With rev-vdW-DF2, we obtain for the reaction OH* → H* + O* on Ru/Si-terminated CsCl-type RuSi(110) precovered with 10.3 O per nm² (A = 0.97 nm²) (remark: the layer has a lower arrangement that the search missed; the surface itself rearranges; counts from the reactant's rearranged layer; may include a further rebuilding of the surface; the barrier may be too low, as DFT didn't follow the whole path) a r(O···H) of the scissile bond in the transition structure of 1.59 Å, an absolute value of the transition-state imaginary frequency, frozen slab of 534 cm-1, a Q_ads^TS (Bader, net) of -1.24 e and a ZPVE correction to the forward barrier height of -0.16 eV.

With HSE06, we obtain for a defect pair of an oxygen vacancy and substitutional lanthanum on the hafnium site in HZO [#7] (ordered alloy, ground-state structure in each charge state) (remark: not checked against measurements) a relaxation volume of the defect with charge 0 of 9.1 Å^3.

With HSE06, we obtain for Ga on Al's site next to Hf on Al's site in θ-Al2O3 [C2/m] (charge 0, spin 1/2, on the Al site with 4 O at a mean 1.77 Å and the Al site with 6 O at a mean 1.93 Å, about C1 symmetry, nucleus: O with 2 Al at 1.77 to 1.83 Å and 1 Hf at 2.03 Å, 2.03 Å from the atom with the most spin) (remark: this charge is never the stable one) a p-orbital spin population in the atom's PAW sphere of 0.025 electrons.

With DLPNO-CCSD(T)/CBS//B3LYP-D4 plus ωB97M-V/SMD solvation, we obtain for the aqueous cleavage of the Si-Si bond of SiH2(SiH3)-SiH3 (a cluster model of silicon) by HF2⁻ (2 further explicit waters, etchant at 1 mol/L, associative path) (remark: this method missed its lab check; the change with temperature is unreliable) a per-bond log10 TST rate (rate in s⁻¹) for 1 M etchant at T = 80 °C of -5.1.

Calculations on an O atom (bonded to C; accepting 3 H bonds from O) of intact adsorbed hexafluoroacetylacetone (enol) on hydroxyl-terminated hexagonal La2O3(0001) with a surface OH density of 10.0 nm⁻² (surface concentration Γ = 0.83 nm⁻²) with r2SCAN on r2SCAN+rVV10 geometries (remark: one of several forms of this termination; the surface is metastable, as it has a lower form; a bond of the surface opens; a little less sure, as it converged slowly) yield a Bader atomic charge q(O) in the core-hole final state, hole charge counted of -0.72 e and an adsorbate Bader electron gain in the core-hole state (overstates charge transfer) of 0.17.

With LAK ΔSCF on r2SCAN geometries, we obtain for a Zn atom (with a share of the trapped electrons; neighbours O at 1.98, 2.03 and 2.19 Å; nearest metal Zn at 2.60 Å; 1.46 Å from the defect) at an O vacancy with one H 2.9 Å away (charge -1; as H on metal; the missing O was bonded to 4 Zn; the metals nearest to the vacant site are Zn at 1.5 Å, Zn at 1.6 Å, Zn at 1.8 Å, Zn at 2.3 Å and Zn at 3.2 Å) in amorphous In-Zn oxide (In:Zn = 1:2) (remark: not checked against measurements; a learned potential made the glass; it may ionize in a larger cell; metals trap two of the electrons, and in HSE06 such forms are almost never as stable as charge +1; without the cell's charged background, about 0.2 eV higher per unit of positive charge) a Zn 2p core-level binding energy shift relative to the Zn average in the defect-free film of -0.10 eV.

With PBEsol ΔSCF on HSE06 geometries, we obtain for an In atom (bonded to 5 O at 2.06 to 2.44 Å and 1 F at 2.11 Å; bonded to the added F; 1.6 Å into the amorphous InGaZnO4 from the interface) at an O vacancy with added F (charge +1; 0.9 Å into the amorphous InGaZnO4 from the interface) in a stack of a-HfO2/a-InGaZnO4 stack (remark: atoms' shifts narrowly missed their lab check; one small model of the interface; includes a wider rearrangement of the stack) an In 3d core-level shift with respect to the mean binding energy in the interior of a-InGaZnO4 without the defect of -0.02 eV, an initial-state (IS) core-level shift ΔE_IS of In 3d, with the mean binding energy inside the defect-free amorphous InGaZnO4 taken as zero of -0.15 eV and a screening contribution to the In 3d binding-energy shift with respect to the average inside the a-InGaZnO4 without the defect of 0.13 eV.

Calculations on a Ga atom (bonded to 4 O; 3.25 Å from the defect) at an O vacancy holding one H (charge +1; as H on metal; the missing O was bonded to 3 In; nearest metals In at 2.0 Å, In at 2.1 Å, In at 2.3 Å, Zn at 2.8 Å and Ga at 3.3 Å) in amorphous In-Ga-Zn oxide (In:Ga:Zn = 3:1:1) with r²SCAN (remark: not checked against measurements; a learned potential made the glass; includes a lasting rearrangement of the glass; without the cell's charged background, about 0.2 eV higher per unit of positive charge; with the core hole its sign may differ) yield an initial-state Ga 1s binding energy relative to the average for gallium in the defect-free film of 0.10 eV and a change in the atom's initial-state Ga 1s binding energy on introducing the defect of 0.19 eV.

With DD-PBE0 on HSE06 geometries, we obtain for a defect pair of substitutional scandium on the aluminum site and substitutional boron on the aluminum site in aluminum nitride (charge -1, spin 1/2, about C1 symmetry, nucleus: B with 4 N at 1.55 to 1.72 Å, part of the defect, 3.14 Å from the atom with the most spin) an isotropic hyperfine parameter a for ¹¹B of 60.5 MHz, a ¹¹B anisotropic hyperfine constant b (A∥ = a + 2b) of 2.51 MHz, a ¹¹B nuclear quadrupole coupling eQV_zz/h of -1.00 MHz and a site spin magnetisation (Voronoi-cell integration) of 0.028 electrons.

Calculations on the reaction N-GaMe2* + NH3 + NH3 → N-GaMe(NH2)* + CH4 + NH3 (co-reactant's ligand exchange; following N-H* + GaMe3 → N-GaMe2* + CH4; the grafted Ga is bonded to one N and one NH2 of the surface) on β-Si3N4(0001) with respective NH2 and NH surface densities of 6.0 and 6.0 nm⁻² (simulation cell of area 1.50 nm²) with r2SCAN+rVV10 yield a change in zero-point energy from the adsorbed initial state to the transition state of -0.09 eV, a vibrational zero-point contribution to the saddle-point energy relative to the reactants at infinite separation of 0.03 eV and a zero-point correction to the co-adsorption energy of both molecules before reaction of 0.13 eV.

With LAK on r2SCAN+rVV10 geometries, we obtain for 2H-phase MoSe2 (P63/mmc) with 1.56% Cl-for-Se substitution (dopant concentration 5.0×10²⁰ cm⁻³) (bulk layered crystal, periodic neutral dopants, undoped r2SCAN+rVV10 lattice, site symmetry 3m, no SOC) (remark: the same calculation in HSE06 missed its lab check; another form is close in energy, and other methods may prefer it) a computed energy gap change of the dopant-free host with an equal number of excess electrons in a homogeneous neutralizing background of 0.001 eV.

With r2SCAN ΔSCF on r2SCAN+rVV10 geometries, we obtain for a surface O atom (bonded to Si, and to Si of the adsorbate; accepting an H bond from O; 0.1 Å above the adsorbate-free surface's top heavy atom) beside the adsorbed product of the step O-H* + SiH3(NiPr2) → O-SiH3* + HNiPr2 on α-quartz SiO2(0001) surface at a geminal hydroxyl coverage of 9.7 nm⁻² (surface concentration Γ = 0.70 nm⁻²) (remark: its lab check passed, but had no case like this; the product may have lower forms) an O 1s BE (vs. E_vac of the adsorbate-free surface, one-point calibration to experiment) of 538.15 eV, a ΔBE(O 1s) vs. the substrate peak of 0.15 eV, an initial-state part of BE(O 1s) − BE(substrate O 1s) of 0.10 eV and a screening component of the substrate-referenced oxygen 1s binding-energy shift of 0.05 eV.

Calculations on a defect pair of an oxygen vacancy and substitutional tungsten on the hafnium site in m-hafnium oxide (charge 0, spin 1, on the O site with 4 Hf at a mean 2.20 Å, about C1 symmetry, nucleus: Hf with 6 O at 2.01 to 2.27 Å, 3.32 Å from the atom with the most spin) with HSE06 (remark: hardly checked against measurements for such a metal; the isotropic part lacks core polarization) yield a ¹⁷⁷Hf A-tensor eigenvalue of smallest magnitude of -8.92 MHz, a ¹⁷⁷Hf HFC principal value A_ii (second largest in magnitude) of -9.25 MHz and a ¹⁷⁷Hf principal hyperfine coupling constant (largest in magnitude) of -11.6 MHz.

Calculations on an O atom (bonded to 1 In and 3 Zn; to 2 In and 2 Zn without the defect; 3.91 Å from the defect) at an O vacancy holding one H (charge -1; as H on metal; the missing O was bonded to 1 In and 3 Zn; nearest metals Zn at 1.7 Å, In at 1.8 Å, Zn at 2.2 Å, Zn at 2.5 Å and Zn at 3.5 Å) in amorphous indium gallium zinc oxide with an atomic ratio of In:Ga:Zn = 1:1:2 with LAK on r2SCAN geometries (remark: such values missed their lab check; a learned potential made the glass; it may ionize in a larger cell; metals trap two of the electrons, and in HSE06 such forms are almost never as stable as charge +1) yield a C_Q (e²qQ/h) of ¹⁷O of -2.06 MHz.

Calculations on an O atom (bonded to 2 Si at 1.59 to 1.66 Å with an angle of 150°; 2.5 Å from the defect's centre; 1.0 Å into the amorphous SiO2 from the Si0.75Ge0.25/SiO2 interface at the channel's upper face) at an O vacancy with added F (charge -1; 0.6 Å into the amorphous SiO2 from the Si0.75Ge0.25/SiO2 interface at the channel's upper face) in a stack of HfO2/SiO2 on strained Si0.75Ge0.25(001) lattice-matched in plane to Si with r2SCAN ΔSCF on HSE06 geometries (remark: atoms' shifts narrowly missed their lab check; one small model of the interface; the alloy is an ordered stand-in) yield a shift in the oxygen 1s binding energy from its average in the interior of the amorphous SiO2 on the channel's upper face in the structure without the defect of -0.99 eV.

Calculations on layered hexagonal (held flat) AlN with Li on 12.5% of the cation sites and Si on 25% of the cation sites (stress-free, one quasi-random Al30Si12Li6N48 cell) with HSE06 on r2SCAN+rVV10 geometries (remark: this method missed its lab check) yield a computed band gap E_g (counting any defect levels) of 3.74 eV.

With r²SCAN, we obtain for an In atom (bonded to 5 O; 3.09 Å from the defect) at an O vacancy with one H 2.2 Å away (charge -1; as H on metal; the missing O was bonded to 4 Zn; the metals nearest to the vacant site are Zn at 1.6 Å, Zn at 1.6 Å, Zn at 1.9 Å, Zn at 2.3 Å and Zn at 3.4 Å) in amorphous In-Zn-O with In:Zn = 1:5 (remark: such values missed their lab check, which had only other elements; a learned potential made the glass; it may ionize in a larger cell; metals trap two of the electrons, and in HSE06 such forms are almost never as stable as charge +1; the sign means little, as η is near 1) a C_Q(¹¹⁵In) of -119 MHz and an asymmetry parameter η of the electric field gradient tensor of 0.93.

With r²SCAN, we obtain for interstitial Zn in amorphous Ru46W28N26 (initially placed in the largest voids and relaxed, averaged over sites) (remark: a learned potential made the glass) a Bader charge of Zn at rest of 0.42 e, a Bader atomic volume of Zn in the relaxed resting position of 11.7 Å^3, a magnetic moment of Zn at rest of 0 μB and a shortest interatomic distance from Zn after relaxation of 2.14 Å.

With r2SCAN+rVV10//rev-vdW-DF2, we obtain for the reaction Al(C2H5)2(Cp)* → Al(C2H5)(Cp)* + C2H5* on Al/Ru-terminated RuAl(110) (remark: the same calculation in rev-vdW-DF2 missed its lab check; the slab's lower magnetic state isn't used) a transition-state level on the energy profile, with the gas-phase reactant as zero of -3.43 eV.

Calculations on CoCp(CO)2 adsorbed on Si-terminated CoSi2(111) precovered with 6.1 Co per nm² (A = 1.49 nm²) with optB88-vdW//rev-vdW-DF2 (remark: the same calculation in rev-vdW-DF2 missed its lab check on clean surfaces; an adsorbed state may be short-lived; it may split as it lands) yield an adsorption energy E_ads (negative = bound) of -3.04 eV and a coverage-induced change in adsorption energy from the clean surface (positive if weaker) of -1.72 eV.

With harmonic transition-state theory on RPBE//rev-vdW-DF2, we obtain for the reaction Hf(N(CH3)2)3* → Hf(N(CH3)2)2* + N(CH3)2* on Si-terminated HfSi(210) (axes b < c < a) (remark: the saddle has no imaginary mode on a rigid slab) a lg(k_fwd/s⁻¹) at 200 °C of 2.3, a lg(k_fwd/s⁻¹) at 300 °C of 4.4, a lg(k_fwd/s⁻¹) at 400 °C of 5.8 and a log10 of the site-normalized backward rate constant in s⁻¹ at unit coverages, 300 °C of 9.7.

With transition-state theory on HSE06-D3(BJ) on r2SCAN+rVV10 geometries, we obtain for a single H2S molecule on unsupported monolayer h-BN with a naphthalene-shaped ten-atom nanopore whose 8 edge atoms are singly H-passivated (relaxed defect asymmetric between its two sides, one designated the upper) (remark: not checked against measurements; rough, by a factor of ten or more; no tunnelling) a log10 of the permeation rate per pore in s⁻¹ from the gas at 1 bar and 25 °C of -2.0 and a log10 of the permeation rate per pore in s⁻¹ from the gas at 1 bar and 400 °C of 2.3.

With r2SCAN with a full core hole, we obtain for an O atom (of a hydroxyl; neighbours Ga at 1.95 Å (which has 5 O), Ga at 1.99 Å (5 O); H at 0.974 Å; 0.97 Å from the defect) at interstitial H (charge +1; as a hydroxyl; nearest metals Ga at 2.5 Å, Ga at 2.5 Å, Ga at 3.3 Å, Zn at 3.4 Å and Ga at 3.5 Å) in amorphous indium gallium zinc oxide with an atomic ratio of In:Ga:Zn = 1:3:2 (1 eV broadening, energies calibrated against the measured ZnO peak) (remark: not checked against measurements; a learned potential made the glass) a X-ray absorption cross-section σ at O K-edge peak 1 of 2 of 1.63 Mb and a X-ray absorption cross-section σ at the 2nd of 2 O K-edge peaks of 0.50 Mb.

With RPBE + transition-state theory with r2SCAN vibrations, we obtain for the Si vacancy on the Si-terminated (112) surface of C11b WSi2 (as-cleaved surface cell kept, top atoms shifted to the lowest minimum found) (remark: the same calculation in r2SCAN missed its lab check on pure metals' adatoms; may depend on the cell's size; this form of the face wouldn't be stable in equilibrium; may not be converged with the cell's size) a log10(δD_s / cm³ s⁻¹) at 100 °C across [11-1], stoichiometric crystal of -24.1, a log10(δD_s / cm³ s⁻¹) at 300 °C across [11-1], stoichiometric crystal of -19.2 and a log10(δD_s / cm³ s⁻¹) at 400 °C across [11-1], stoichiometric crystal of -17.8.

With r²SCAN, we obtain for interstitial Ru in PbZrO3 [Pbam] a r_min(Ru–O), charge state q = +5 of 1.91 Å, a r_min(Ru–O), charge state q = +2 of 2.13 Å, a r_min(Ru–O), charge state q = +1 of 2.15 Å, a r_min(Ru–O), charge state q = 0 of 2.15 Å, a r_min(Ru–O), charge state q = -2 of 2.13 Å and a r_min(Ru–O), charge state q = -4 of 2.14 Å.

Calculations on one He atom in vitreous LaAlO3 (at one cell's bottleneck, in a ring of 3 Al, 1 La and 4 O atoms, centred 2.04 Å from the nearest atom of the undisturbed glass, closest contact He to O 2.20 Å) with rev-vdW-DF2 on r2SCAN+rVV10 geometries (remark: not checked against measurements; a learned potential made the glass; a lower site may be missing) yield a migration barrier from the lowest-energy site to the highest saddle point on the most favorable path through the glass of 0.88 eV.

Calculations on a defect pair of substitutional hafnium on the yttrium site and substitutional calcium on the yttrium site in C-type yttrium oxide (most favourable atomic arrangement for each defect charge) with HSE06 (remark: the supercell may bias an open shell's anisotropy; unreliable, as a carrier is only weakly bound; not checked against measurements) yield a lowest eigenvalue of the elastic dipole tensor in charge state -1, with the Fermi level at the VBM (positive for lattice expansion) of -3.5 eV, an intermediate principal double-force moment of the defect (elastic dipole, positive = expansive), charge -1, Fermi level at the top of the valence band of -3.0 eV and a P_1 in the -1 charge state for E_F = E_v (elastic dipole principal values ordered P_1 ≥ P_2 ≥ P_3, positive for dilatation of the crystal) of -0.3 eV.

Calculations on an O atom (neighbours Ga at 1.83 Å (which has 4 O), Zn at 1.92 Å (4 O), Zn at 2.03 Å (4 O), Zn at 2.14 Å (3 O); 2.46 Å from the defect) at an O vacancy (charge 0; the missing O was bonded to 1 Ga and 2 Zn; nearest metals Zn at 1.6 Å, Zn at 1.6 Å, Ga at 2.4 Å, Zn at 2.7 Å and Zn at 2.8 Å) in amorphous Ga-Zn-O with Ga:Zn = 1:5 with LAK on r2SCAN geometries (remark: such values missed their lab check; a learned potential made the glass) yield a C_Q (e²qQ/h) of ¹⁷O of -2.88 MHz and an asymmetry parameter η of the electric field gradient tensor of 0.15.

With optB88-vdW//rev-vdW-DF2, we obtain for TaCl5(ads) → TaCl4(ads) + Cl(ads) on Si-terminated TaSi2(10-12), CH3-precovered at 6.5 nm⁻² (A = 1.53 nm²) (remark: the same calculation in rev-vdW-DF2 missed its lab check on clean surfaces' barriers; the surface itself rearranges; the layer rearranges into a higher form than its reference, and a lower one may exist; getting through the layer probably has a higher barrier; no saddle, and the path may rise further) an energy of the highest point on the proposed path relative to the adsorbed reactant of 0.87 eV and a barrier along the proposed path, relative to the gas-phase reactant of 0.05 eV.

Calculations on OH adsorbed on a free monolayer of MoSe2 (coverage 0.66 per nm², intact) with r2SCAN+rVV10 (remark: at best metastable, as a reacted form is lower in r2SCAN+rVV10) yield a slab deformation energy of 0.02 eV, an adsorbate contribution to the deformation energy of 0.00 eV, an interaction term of the adsorption energy, with adsorbate and surface in their deformed geometries of -0.62 eV, a non-local van der Waals contribution to the adsorption energy of -0.10 eV, a ΔZPVE upon adsorption of 0.09 eV and a top harmonic vibrational wavenumber of the adsorbate of 3734 cm-1.

With HSE06, we obtain for a defect pair of substitutional niobium on the zirconium site and substitutional chlorine on the oxygen site in monoclinic zirconia (charge +1, spin 1/2, on the O site with 3 Zr at a mean 2.09 Å, about C1 symmetry, nucleus: O with 2 Zr at 2.08 to 2.10 Å and 1 Nb at 2.11 Å, 2.11 Å from the atom with the most spin) a ¹⁷O HFC principal value A_ii (lowest in magnitude) of 5.66 MHz, an intermediate-magnitude principal value of the ¹⁷O hyperfine tensor of 6.88 MHz, an oxygen-17 hyperfine interaction tensor eigenvalue farthest from zero of -9.62 MHz and an A_iso^core(¹⁷O) of 2.68 MHz.

With RPBE//r2SCAN+rVV10, we obtain for the reaction Mg(C2H5)* + F* → Mg vacancy + MgF(C2H5)(g) at a top Mg atom (originally bonded to 5 F) on MgF2(110) (cell area 1.58 nm²) (remark: not checked against measurements) an energy cost of releasing the etch product from the surface into the gas phase of 2.57 eV.